Q: What does PBEsol give for Sc₃Ga₂N₅ in C2/m (+3% biaxial strain in the (010) plane, other dimensions held) (remark: doubtful)?
A: The electron band mass is 0.49 m₀.